Simulation summary

formula	system	theory	remark	result
low-density amorphous structure of InGaZnO₄ at 4.75 grams per cubic centimetre	H atom (neighbours Ga at 1.63 Å (which has 3 O), Zn at 1.74 Å (3 O); nearest O at 2.71 and 2.77 Å) at an O vacancy holding one H (charge 0; as H on metal; the missing O was bonded to 2 Ga and 1 Zn; nearest metals Zn at 1.7 Å, Ga at 1.7 Å, Ga at 2.7 Å, Ga at 3.6 Å and In at 3.8 Å)	HSE06 on r2SCAN geometries	a learned potential made the glass; it may ionize in a larger cell; this form is never the stable one in HSE06	net s spin on the atom (in its PAW sphere) 0.002 electrons
amorphous multicomponent oxide with In, Ga and Zn cations in a mole ratio of 3:1:2	In atom (neighbours O at 2.14, 2.16, 2.18, 2.19, 2.27 and 2.28 Å; nearest metal Zn at 3.24 Å; 4.91 Å from the defect) at an O vacancy (charge +1; the missing O was bonded to 3 In; nearest metals In at 2.1 Å, In at 2.3 Å, In at 3.0 Å, Zn at 3.4 Å and Zn at 3.4 Å)	r²SCAN	a learned potential made the glass; it may ionize in a larger cell; this form is never the stable one in HSE06	net s spin on the atom (in its PAW sphere) 0.003 electrons; net p spin on the atom (in its PAW sphere) 0.001 electrons; net d spin on the atom (in its PAW sphere) 0.001 electrons